Computed values

Within r2SCAN, rhombohedral In$_{3}$Ga$_{3}$PAs$_{5}$ in R3 (-0.5% [0001] uniaxial strain) is found to have a mean transverse strain of 0.115 %. Within HSE06, SnB2VO6 in R-3 (-2.4% uniaxial strain along [0001]) is found to have a mean transverse strain of 0.496 %.